Computed values

## NaKSe [F$\bar{4}$3m]
PET-OMAD-S (machine-learned potential) results
polycrystalline shear wave velocity: 1.670 km/s
Debye temperature from elastic constants: 176.5 K

## Al$_2$GaAs$_2$Sb [I$\bar{4}$m2]
DFT (LDA) results
polycrystalline shear wave velocity: 2.876 km/s
Debye temperature from elastic constants: 329.0 K

## Co$_3$SrBaO$_5$ [Amm2]
DFT-PBEsol results
polycrystalline shear wave velocity: 3.051 km/s
Debye temperature from elastic constants: 426.5 K

## ScMgNO [Pmma]
DFT-PBEsol results
polycrystalline shear wave velocity: 4.299 km/s
Debye temperature from elastic constants: 621.0 K

## Zn$_3$MgS$_2$Te$_2$ [C2]
MACE-MPA-0 (machine-learned potential) results
polycrystalline shear wave velocity: 2.198 km/s
Debye temperature from elastic constants: 248.9 K

## CaYPd6Au4 [Immm]
DFT-PBEsol results
polycrystalline shear wave velocity: 2.154 km/s
Debye temperature from elastic constants: 272.6 K

## InAl3P2Sb2 [Cm]
PET-MAD-S 1.6 (machine-learned potential) results
polycrystalline shear wave velocity: 2.787 km/s
Debye temperature from elastic constants: 312.1 K

## InYMgSiO$_6$ [R3]
SevenNet-l3i5+D3(BJ) (machine-learned potential) results
polycrystalline shear wave velocity: 3.717 km/s
Debye temperature from elastic constants: 564.4 K

## TaGa$_2$AsO$_8$ [Cmmm]
DFT-PBEsol results
polycrystalline shear wave velocity: 3.889 km/s
Debye temperature from elastic constants: 593.8 K

## Zr$_2$Cu$_4$Se$_3$S$_3$ [Cm]
DFT-PBEsol results
polycrystalline shear wave velocity: 2.036 km/s
Debye temperature from elastic constants: 252.9 K

## Ga$_2$AlPd$_3$O$_6$ [C2/m]
MACE-MPA-0 (machine-learned potential) results
polycrystalline shear wave velocity: 2.350 km/s
Debye temperature from elastic constants: 346.5 K

## HfZr2In9 [Fmmm]
PET-OMat-S (machine-learned potential) results
polycrystalline shear wave velocity: 2.114 km/s
Debye temperature from elastic constants: 246.3 K